DFT results

r²SCAN run on TaFeGe in Pnma, #62 finished: C11 = 291 GPa, C12 = 178 GPa, C13 = 105 GPa, C22 = 257 GPa, C23 = 136 GPa, C33 = 283 GPa